DD-RSH-CAM gives titanium in an interstitial position in Zn2SnO4 [P4122] (remark: the guest may have taken a host atom's site; this charge state isn't settled) a distance from the Ti atom to its nearest neighbour, O (charge +4) of 1.87 Å and a distance from the Ti atom to its nearest neighbour, O (charge +3) of 1.99 Å.
DD-RSH-CAM predicts that a substitutional titanium impurity at the hafnium site in HfZrO4 [P21] (an ordered alloy) has a distance from the Ti atom to its nearest neighbour, O (charge -4) of 2.15 Å and a displacement of the Ti atom from the lattice site (charge -4) of 0.52 Å.